Computed values

In5P4As (I-4) was studied in r2SCAN meta-GGA, where its length of lattice vector a equals 9.399 Å and its c-axis length equals 5.945 Å.

monoclinic Ga3In4As4Sb3 (Cm, monoclinic) was studied in r2SCAN meta-GGA, where its length of lattice vector a equals 7.497 Å, its b lattice parameter equals 4.328 Å and its c-axis length equals 24.96 Å.

Within r2SCAN meta-GGA, cadmium-site indium in trigonal HgCdMg2Se4 (P3m1, trigonal) (site fraction 1/4) is found to have a length of lattice vector a of 4.313 Å, a c-axis length of 13.94 Å, an average bond length at the dopant site (4 nearest neighbors) of 2.669 Å and a ΔV_atom/V_atom of 1.085 %.

Within r2SCAN meta-GGA, Cu substituting for Ag in ScAg2In (Fm-3m) (1 in 16) is found to have a length of lattice vector a of 6.719 Å, an average bond length at the dopant site (8 nearest neighbors) of 2.839 Å and a ΔV_atom/V_atom of -0.918 %.

L12 Ni3Ge was studied in DFT (PBEsol), where its length of lattice vector a equals 3.526 Å, its density equals 9.423 g/cc, its mean nearest-neighbor separation equals 2.493 Å and its average distance between Ge and its 12 nearest neighbours equals 2.493 Å. As measured, it has a = 3.567 Å (Cu3Au type).

Within r2SCAN meta-GGA, Hf substituting for Ta in Ta2Pt (I4/mcm) (1 in 16) is found to have a length of lattice vector a of 6.407 Å, a c-axis length of 5.177 Å, an average bond length at the dopant site (15 nearest neighbors) of 3.135 Å and a ΔV_atom/V_atom of 0.613 %.

Within r2SCAN meta-GGA, monoclinic ordered Mg0.5Cd0.5Te (C2/m, monoclinic) is found to have a length of lattice vector a of 14.13 Å, a b lattice parameter of 4.253 Å, a c-axis length of 7.385 Å, a density of 5.954 g/cc, a mean nearest-neighbor separation of 3.001 Å and a cell angle beta (conventional cell) of 99.97 °.

Cobalt-site zinc in cubic CoAgRb2Cl6 (Fm-3m, cubic) (site fraction 1/4) was studied in r2SCAN meta-GGA, where its length of lattice vector a equals 9.998 Å, its average bond length at the dopant site (6 nearest neighbors) equals 2.460 Å and its ΔV_atom/V_atom equals 3.049 %.

Within r2SCAN meta-GGA, F substituting for O (next to 2 Ti) in Sr3ScTi2O9 (P-3m1) (1 in 18) is found to have a length of lattice vector a of 5.612 Å, a c-axis length of 6.899 Å, an average bond length at the dopant site (2 nearest neighbors) of 2.171 Å and a ΔV_atom/V_atom of 0.304 %.

Within r2SCAN meta-GGA, rhombohedral ordered HgSe0.5Te0.5 (R3m, rhombohedral) is found to have a length of lattice vector a of 4.513 Å and a c-axis length of 88.34 Å.

Platinum-site beryllium in L12 Cu3Pt (site fraction 1/8) was studied in DFT (PBEsol), where its length of lattice vector a equals 3.648 Å, its average bond length at the dopant site (12 nearest neighbors) equals 2.520 Å and its ΔV_atom/V_atom equals -1.479 %.

Within HSE06 hybrid DFT, orthorhombic gallium tantalate (Pbcn, orthorhombic) is found to have a length of lattice vector a of 4.500 Å, a b lattice parameter of 11.58 Å, a c-axis length of 4.847 Å, a density of 8.273 g/cc, a mean nearest-neighbor separation of 1.934 Å and a minimum nearest-neighbour distance of 1.909 Å.